Calculated properties

| Compound | Symmetry | Functional | Remark | Formation energy [eV/atom] |
|---|---|---|---|---|
| Ga4Na9 | Cmcm | DFT-r2SCAN | - | -0.03 |
| HfZr3O8 | Immm | DFT-r2SCAN | - | -3.70 |
| VFeAu2F7 | Imma | PBE+U | - | -2.02 |
| YSc2AlN4 | Pm | DFT-PBE | doubtful: it includes the strain energy of another functional's geometry | -1.59 |